Calculated properties

Y3Ru2Au in P4/mmm, +1.5% uniaxial strain along [100]; r2SCAN (remark: without LO-TO splitting); maximum zone-center phonon frequency (no LO-TO splitting) 215 cm⁻¹
monoclinic lead mercury tin sulfide Pb2HgSn3S6 in C2/m; HSE06; formation energy per atom -0.4 eV atom⁻¹
orthorhombic Ba4SiGeO8 in Pmn21, at 4 GPa; PBE0-1/3; computed bandgap 8.0 eV
triclinic strontium lead gallium oxide SrPb3Ga4O10 in P1; CAM-B3LYP; computed lowest direct bandgap 5.454 eV
monoclinic Au2ZnSnS3Te in Cm; r2SCAN; formation energy per atom -0.3 eV atom⁻¹
rhombohedral cadmium mercury zinc sulfide Cd2HgZnS4 in R3m, +3% uniaxial strain along [1-100]; GW (G0W0@r2SCAN); computed bandgap 1.4 eV
Pb2ZrTiO6 in Cm, -1.5% biaxial strain in the (010) plane; PBEsol (remark: without LO-TO splitting); maximum zone-center phonon frequency (no LO-TO splitting) 753 cm⁻¹
tetragonal Rb2SeCl4I2 in I4/mmm; r2SCAN+D4; electron effective mass 0.37 m0
TaHfMo2P4 in Amm2, on the lattice of TaNbMo2P4; BEEF-vdW; density of electronic states g(E) within roughly 0.2 eV on either side of the Fermi level 0.302 states/eV per atom
Cs2Mg2SbBi in P4mm; PBEsol; compression modulus 18 GPa
In3Al4P4As3 in R3m; r2SCAN; computed lowest direct bandgap 1.413 eV
cubic magnesium lutetium nitride MgLu3N in Pm-3m; PBEsol+SOC; density of electronic states g(E) within roughly 0.2 eV on either side of the Fermi level 1.054 states/eV per atom
rhombohedral Hf-W-Mn compound Hf2W3Mn in R-3m, on the lattice of Hf2Cr3Mn; r2SCAN; lowest Γ-point phonon frequency excluding acoustic modes (imaginary reported as negative) 143.3 cm⁻¹
cubic Fe-Pt compound Fe7Pt in Im-3m, on the lattice of Fe7Ni; LDA; density of electronic states g(E) within roughly 0.2 eV on either side of the Fermi level 1.277 states/eV per atom; spin polarisation of the electronic states near the Fermi level -8.61 %; highest spin magnetic moment among all atomic sites 2.020 Bohr magnetons
tetragonal Rb2CaCl2Br2 in I4/mmm; HSE06; computed bandgap 5.6 eV
K2CdHgSb2 in P-6m2; PBEsol; C44 9.83 GPa; Poisson's ratio (Voigt–Reuss–Hill average) 0.241; polycrystalline longitudinal sound velocity 2.894 km/s; vt (polycrystal) 1.692 km/s; Debye temperature from elastic wave velocities 172.7 K
tetragonal titanium molybdenum nitride TiMo2N in P4/nmm; HSE06; lowest Γ-point phonon frequency excluding acoustic modes (imaginary reported as negative) 109.8 cm⁻¹
tetragonal La-Sc-Ga compound LaSc2Ga3 in P4/mmm, -0.8% biaxial strain in the (001) plane; r2SCAN; lowest Γ-point phonon frequency excluding acoustic modes (imaginary reported as negative) 77.47 cm⁻¹
trigonal In2AlNAs2 in P3m1, on the lattice of In2AlNSb2; PBEsol; lowest Γ-point phonon frequency excluding acoustic modes (imaginary reported as negative) 47.28 cm⁻¹
hexagonal lanthanum zirconium boride LaZrB4 in P6/mmm; mBEEF; formation energy per atom -0.6 eV atom⁻¹
monoclinic CdSnGeZnO4 in Pm; HSE06; volume per atom 15 Å^3/atom
Mg9InSi2 in P4/mmm; HSE06; computed bandgap 0.0 eV
orthorhombic potassium platinum sulfide K2PtS2 in Cmc21, at 4 GPa; SCAN; computed lowest direct bandgap 2.142 eV
cubic gallium bismuth arsenide Ga4BiAs3 in P-43m; PBEsol (remark: without LO-TO splitting); maximum zone-center phonon frequency (no LO-TO splitting) 241 cm⁻¹
hexagonal Cu-Ag-Bi compound CuAgBi in P63mc; PET-OMAD-S (machine-learned potential) (remark: doubtful: it relaxed to a cell whose proportions differ from the given one's by over 8%; without LO-TO splitting); maximum zone-center phonon frequency (no LO-TO splitting) 160 cm⁻¹
hexagonal potassium lithium selenide KLiSe in P-6m2; TASK; electron effective mass 0.37 m0
orthorhombic Co-Cu-Pd compound CoCuPd8 in Cmmm, at 6 GPa; PBEsol; volume per atom 14 Å^3/atom
rhombohedral Sc-Rh-In compound Sc2Rh3In2 in R-3m; N12; volume per atom 18 Å^3/atom
triclinic CuAgCdSiSe2Te2 in P1; WC (remark: doubtful: it includes the strain energy of another functional's geometry); ΔE_mix vs. C2 Cu2CdSiSe2Te2 and C2 Ag2CdSiSe2Te2 -0.173 meV/atom
monoclinic Mg3SSeTe in Cm; B1WC; computed bandgap 2.8 eV
In5N4P in R3m, -0.75% uniaxial strain along [0001]; r2SCAN-L; computed bandgap 0.0 eV
hexagonal Ta-Ni-Al compound Ta2NiAl3 in P63/mmc; vdW-DF-cx; density of electronic states g(E) within roughly 0.4 eV on either side of the Fermi level 0.456 states/eV per atom